Within BEEF-vdW on rev-vdW-DF2 geometries, an ordered monolayer of the phosphonic acid C18H39O3P (R-PO(OH)2 → RPO3* + H2, R = octadecyl) on pristine Cu(111) (surface density 4.55 molecules per nm², 1 in each cell) (remark: this kind of calculation missed its lab check; such changes were mostly too negative) is found to have a change in work function on coating of -0.92 eV.